First-principles data

Formula  Space group  Method  Result
SrTeV₂O₈  C2/m, #12  HSE06  calculated E_gap 2.5 eV
Zr₂Ti₃RuN₆  C2/m, #12  r2SCAN  formation enthalpy -1.5 eV per atom